1. Rh(CH2CHCHCH2)* → Rh(CH2CHCHCH)* + H* on Rh(100): rev-vdW-DF2 (remark: this method missed its lab check) transition-state energy relative to the adsorbed reactant 0.46 eV
2. Mn substituting for Si at the coincidence interface of tetragonal WSi2(110) with Si-terminated 3C-SiC(111), one solute atom per 0.71 nm², matched at 4:9 surface cells, rotated by 0.2°, SiC strained by -1.7% and -2.5%: RPBE (remark: not checked against measurements; an idealized interface, with no sites tried inside the SiC) lowest segregation energy, referenced to a substitutional site in bulk WSi2 (negative values favour segregation) -1.03 eV
3. diamond-cubic Ge (Fd-3m), vacancy of Ge next to interstitial F, at the measured lattice, charge 0, spin 1/2, about Cs symmetry, nucleus: Ge with 3 Ge at 2.46 to 2.57 Å and 1 F at 2.82 Å, 3.75 Å from the atom with the most spin, mean of 2 alike: r2SCAN on HSE06 geometries (remark: sensitive to the k-mesh) Voronoi spin population of the atom 0.012 electrons
4. zinc-blende InP (F-43m), Mg on In's site next to Sn on In's site, in its lowest form at each charge: r²SCAN minimum principal component of the elastic dipole tensor for q = 0 (positive = expansive) -1.2 eV, second-largest principal component of the elastic dipole tensor for charge state 0 (positive if the defect expands the lattice) -1.1 eV, elastic dipole tensor, max. principal value (q = 0, > 0 for expansion) -0.9 eV
5. amorphous Ga-Zn oxide (Ga:Zn = 1:2), O atom (neighbours Zn at 1.89 Å (which has 3 O), Zn at 1.98 Å (4 O), Zn at 2.08 Å (4 O), Zn at 2.12 Å (4 O)), defect-free, quenched sample 4, 1 eV broadening, energy scale calibrated to ZnO's measured peak: LAK with a full core hole on r2SCAN geometries (remark: such values missed their lab check; a learned potential made the glass) O K-edge absorption onset at a cross section of 0.25 Mb 531.54 eV, intensity-weighted mean energy of the O K-edge absorption (528–548 eV) 538.63 eV, photon energy of the 1st of 3 absorption maxima at the oxygen K edge 533.0 eV, O K-edge absorption peak energy (2nd of 3 peaks) 540.9 eV, E_peak (O K-edge absorption, peak 3 of 3) 545.0 eV
6. zinc blende aluminium antimonide, S_Sb, charge state +1, free-carrier scattering neglected, defect concentration 1 × 10²⁰ cm⁻³: r2SCAN + T-matrix and Boltzmann transport (remark: this method missed its lab check on dopants that give free carriers; the defect's scattering is probably a little low) κ_lat at 300 K with the defect modeled as a pure force-constant perturbation 39.4 W/(m K)
7. an extra Ni atom in amorphous GeO2, charge +2, mean over cells: r²SCAN (remark: a learned potential made the glass) Bader atomic charge of Ni at the TS of the hop 1.31 e, net spin moment at the migration saddle point 2 μB, nearest-neighbor distance of Ni at the transition state of migration 1.93 Å, deformation energy of the glass at the diffusion transition state 2.77 eV
8. hydroxyl-covered β-Ga2O3(010) slab with 5.8 terminal and 5.8 bridging OH per nm² of surface, Br atom (bonded to Ga of the surface; accepting 3 H bonds from O) of reacted HBr (split into Br (on Ga) and H (on O)), 0.73 nm⁻² coverage: r2SCAN ΔSCF on r2SCAN+rVV10 geometries (remark: its lab check passed, but had no case like this; other products may be lower) Br 3d5/2 BE (vs. E_vac of the adsorbate-free surface, one-point calibration to experiment) 73.68 eV